Calculated properties

## amorphous SiO2 slab carrying 4.1 F atoms per nm² of surface, etch step (*O)SiF3 + COF2(g) → *OCOF + SiF4(g) (COF2 breaking the last Si-O back bond; once the site has reacted with 2 HF), reacting Si initially has nearest neighbors F at 1.56, 1.57 and 1.57 Å and O at 1.60 Å and loses its bond to the one at 1.60 Å, 1.45 nm² cell
HSE06-D3(BJ)//r²SCAN+rVV10 with a CCSD(T) cluster correction results
remark: not checked against measurements; one patch of a glass that a learned potential made; one site of one small amorphous model; the surface is metastable, as it has a lower form
energy change on adsorption of the intact reactant (negative if bound): -0.32 eV
overall reaction energy (isolated reactants to isolated products): 0.19 eV
reaction energy ΔE_r (free reactants to adsorbed products, desorption excluded): -0.20 eV

## hydroxylated β-Ga2O3(010), with 5.8 terminal OH and 5.8 bridging OH per nm², reaction O-H* + In(acac)3 → O-In(acac)2* + Hacac (first ligand exchange), 1.37 nm² cell
r²SCAN+rVV10 results
remark: not checked against measurements; a bond of the adsorbed molecule has already changed
energy of adsorption before reaction, with negative values for bound states: -2.37 eV